Calculated properties

crystal & symmetry & system & functional & remark & result \\
\hline
monoclinic TiN$_4$O$_{12}$ & No. 14 & - & an optimally tuned hybrid & - & computed band gap 6.54 eV \\
orthorhombic Pd$_2$Sr$_3$Sb$_3$ & No. 63 & - & r2SCAN & - & net magnetic moment μ 0.00 Bohr magnetons per atom \\
orthorhombic SnAg$_2$Se$_2$S & No. 36 & (100) surface plane & r2SCAN & - & ionization potential (IP) 5.56 eV \\
trigonal AlCr$_7$VTa$_3$ & No. 156 & (10$\bar{1}$0) surface plane, nonmagnetic calculation & r2SCAN & - & E$_{surf}$ 3.13 J m⁻² \\
monoclinic ReFeMn$_2$O$_6$ & No. 14 & - & r2SCAN+U & - & shear elastic modulus 61 GPa; Young modulus 162 GPa \\
tetragonal MoTa$_2$ & No. 139 & - & RPBE & −2.23 eV on another face & DFT-RPBE adsorption energy E$_{ads}$ of O -1.95 eV \\
Li2PdO3 & C2/m & - & r2SCAN & - & calculated density 5.18 g/cm^3; decomposition energy (negative if stable) -82 meV atom⁻¹; cohesive energy 4.07 eV/atom \\
Li5MgPb3 & P63/mcm & - & r2SCAN & - & bulk modulus 31 GPa \\
ZrNiAl-type AlPdY & - & (11$\bar{2}$1) surface plane & r2SCAN & on the YPd side of (11−21), with the saddle 0.62 eV below the gas & r2SCAN H$_2$S(g) dissociative chemisorption barrier 0.00 eV \\
monoclinic HgCu$_2$SiTe$_2$S$_2$ & No. 5 & (100) surface plane & r2SCAN & - & ionization potential (IP) 4.82 eV \\
BaPd3Sn2 & P6mm & - & r2SCAN & - & net magnetic moment μ 0.00 Bohr magnetons per atom \\
cubic IrMgNd$_4$ & No. 216 & - & PBEsol & - & bulk modulus 55 GPa \\